* cobalt nickel silicide CoNi3Si4 in R3, #146, point defect C_{Si} (next to 1 Co, 6 Ni and 6 Si), substituted fraction x = 1/16: MACE-MPA-0 (machine-learned potential) ΔE_sub 3.56 eV
* Ge3Si7 in Cm, #8, point defect Sn_{Ge} (site 1 of 3), substituted fraction x = 1/9: PBE (remark: doubtful: it includes the strain energy of another functional's geometry) ΔE_sub 0.49 eV
* behierite (BTaO4), point defect Cd_{B}, substituted fraction x = 1/6: MACE-MPA-0+D3(BJ) (machine-learned potential) ΔE_sub 7.98 eV
* CuS2 in Pa-3, Br substituting for S, 1 in 16: PET-OMAD-S (machine-learned potential) ΔE_sub 0.80 eV
* Ru in Fm-3m, Zn substituting for Ru, 1 in 27: PBEsol ΔE_sub 0.03 eV
* silver copper indium telluride AgCuIn2Te4 in I-4, #82, point defect Ge_{In} (site 1 of 2), substituted fraction x = 1/8: MACE-MPA-0 (machine-learned potential) ΔE_sub 1.04 eV
* lithium rhodium boride LiRhB2 in P-6m2, #187, point defect C_{B}, substituted fraction x = 1/12: rSCAN (remark: doubtful: it includes the strain energy of another functional's geometry) ΔE_sub 0.77 eV
* GaS in R-3m, Cl substituting for S, under +2.4% of biaxial strain in the (0001) plane, 1 in 32: vdW-DF-cx (remark: doubtful: it includes the strain energy of another functional's geometry) ΔE_sub 1.02 eV
* SnSiO4 in P21, #4, point defect Cl_{O} (site 3 of 8), substituted fraction x = 1/16: PBE+D3 (remark: doubtful: it includes the strain energy of another functional's geometry) ΔE_sub 3.59 eV
* ScCuSTe in Pmm2, #25, point defect Pb_{Sc}, substituted fraction x = 1/8: LDA (remark: doubtful: it includes the strain energy of another functional's geometry) ΔE_sub 4.47 eV
* β-Ti3Au, point defect Ag_{Au}, substituted fraction x = 1/8: PET-OMat-S (machine-learned potential) ΔE_sub 1.51 eV
* SrB4S7 in Pmn21, Ba substituting for Sr, 1 in 4: PBEsol+D3 (remark: doubtful: it includes the strain energy of another functional's geometry) ΔE_sub -0.26 eV